formula	symmetry	case	theory	remark	result
polar orthorhombic (Pca21) ZrO2 with Sc on 12.5% of the cation sites and compensating vacancies on 3.12% of the O sites	-	(111) film at 0% biaxial strain, one quasi-random Zr28Sc4O62 cell, uniform polarization reversal through the tetragonal structure	r2SCAN	not checked against measurements; the polar phase is strongly distorted	ferroelectric switching barrier 12.3 meV per formula unit; E_reversed − E_initial (dopants fixed in place) 5.7 meV per formula unit; spontaneous polarization Ps (half the switched charge along c) 39.0 μC/cm²
h-BN	P63/mmc	N on B's site, net spin 0 μB at charge 0 and 1 μB at charge -1	HISS	a lower electronic state was found; the same atoms are lower as another defect; such values missed their lab check	vertical defect-to-conduction-band transition energy, initial charge -1 3.32 eV; vertical photoluminescence energy for hole capture at charge -1 2.94 eV
amorphous In-Ga-Zn oxide (In:Ga:Zn = 5:1:6)	-	Zn atom (neighbours O at 1.83, 1.90 and 1.91 Å; nearest metal Ga at 2.82 Å; 2.56 Å from the defect) at an O vacancy (charge +2; the missing O was bonded to 4 Zn; nearest metals Zn at 2.5 Å, Zn at 2.6 Å, Zn at 2.6 Å, Zn at 2.9 Å and Zn at 3.0 Å)	LAK on r2SCAN geometries	such values missed their lab check; a learned potential made the glass	nuclear quadrupole coupling constant C_Q of ⁶⁷Zn 51.4 MHz; quadrupolar asymmetry parameter ηQ 0.46
aqueous protolysis reaction [Ce(C2H7O7P2)(H2O)7]³⁺ ⇄ [Ce(C2H6O7P2)(H2O)7]²⁺ + H⁺	-	ligand, in any protonation state: 1-hydroxyethane-1,1-diphosphonate	PBE0-D3(BJ)/SMD//B3LYP-D4 with 12 explicit outer waters	the same calculation in ωB97M-V/SMD missed its lab check; the method's mean absolute error on like measurements is 2.2 log units	negative base-10 logarithm of the acid dissociation constant at 25 °C -4.6
monoclinic indium gallium zinc oxide	P2/m, #10	V_Ga-Al_Zn associate, with its cations ordered, net spin 1 μB at charge +1 and 0 μB at charge 0	HSE06	one charge is never the lowest (negative U); such values missed their lab check	relaxation energy in charge state +1, from the equilibrium geometry of charge state 0 1.37 eV; Huang-Rhys parameter for charge state +1, from the relaxed geometry of charge state 0 44; ħΩ (charge +1, +1/0 configuration coordinate) 27 meV; relaxation energy in charge state 0, from the equilibrium geometry of charge state +1 1.54 eV; Huang-Rhys parameter for charge state 0, from the relaxed geometry of charge state +1 50; ħΩ (charge 0, +1/0 configuration coordinate) 28 meV
the transition state for diffusion of N into the stepped Rh(211) surface	-	1.4 N atoms/nm², between its most stable site on the surface and that up to 2.15 Å deep	rev-vdW-DF2	-	maximum displacement of the host atoms 0.89 angstrom; energy cost of distorting the host lattice 1.33 eV
gallium monophosphide	-	N_P-Cd_Ga associate, charge -1, atom: N with 3 Ga at 1.99 Å and 1 Cd at 2.31 Å, part of the defect	r2SCAN	-	QTAIM atomic charge of N in the ground state -1.37 e
amorphous solid Ni45Al30O25	-	melt-quenched, begun with parallel moments	PBEsol	its elements have begun to separate, so it may depend on the cell's size; a learned potential made the glass	smallest distance between two oxygen atoms 2.37 angstrom; shortest O–Al distance 1.70 angstrom; shortest O–Ni distance 1.85 angstrom; smallest distance between two aluminum atoms 2.62 angstrom; shortest Al–Ni distance 2.18 angstrom; smallest distance between two nickel atoms 2.21 angstrom
β-gallium sesquioxide	C2/m, #12	Zn_Ga-Hf_Ga associate, charge +1, spin 1/2, on the Ga site with 4 O at a mean 1.84 Å and the Ga site with 6 O at a mean 2.00 Å, about C1 symmetry, nucleus: O with 3 Ga at 1.87 to 2.03 Å, 2.38 Å from the atom with the most spin	HSE06	-	Fermi contact hyperfine coupling a_iso of ¹⁷O -56.7 MHz; axial component of the ¹⁷O hyperfine tensor, (A∥ − A_iso)/2 -43.3 MHz; ¹⁷O quadrupolar coupling constant CQ 0.89 MHz; electric field gradient asymmetry parameter 0.10; spin-up minus spin-down electron count in the atom's Voronoi cell 0.257 electrons; PAW-sphere s spin population of the atom 0.009 electrons
NiSi(010) (clean surface, Pnma indexing, b = shortest axis)	-	surface Ni atom (bonded to 5 Si, and to I of the adsorbate; 0.1 Å above the adsorbate-free surface's top heavy atom) beside reacted TiI4 (split into I2Ti (on Ni and Si), I (on Si) and I (on Ni)), coverage 0.89 per nm²	RPBE ΔSCF on r2SCAN+rVV10 geometries	its lab check passed, but had no case like this; the thin slab distorts; the surface is metastable, as it has a lower form; other products may be lower	nickel 2p3/2 core-electron binding energy shift (ΔCEBE) from the same level in the substrate -0.87 eV
gas-phase protolysis Ni(dmap)2 + N2H4 → Ni(NH2NH)(dmap) + Hdmap	-	Hdmap: 1-dimethylamino-2-propanol, dmap: 1-dimethylamino-2-propoxide	r2SCAN-D4//ωB97X-D3(BJ) (ωB97X-V for some structures)	the same calculation in ωB97M-V missed its lab check on transition metals' reaction enthalpies	heat of reaction ΔH at 298 K 71.3 kJ/mol
a free-standing (110) film of 6 cation layers cut from tetragonal (P42/nmc) Hf0.5Zr0.5O2	-	indexed on a 3.6 × 3.6 × 5.2 Å cell, Hf and Zr in alternate planes, with 1 × (O replaced by 2 Cl) on each face per 26 Å² cell	one-shot HSE06 on r2SCAN+rVV10 orbitals and geometries	not checked against measurements; the film left that phase as it relaxed, and what it became depends on the search; the k-mesh can miss a band edge	depth of the valence band maximum below the higher of the two surface vacuum levels 8.99 eV; ionization energy of the surface with the lower vacuum level 8.88 eV; electron affinity of the surface with the higher vacuum level 4.56 eV; electron affinity (EA) on the lower-vacuum-level side 4.45 eV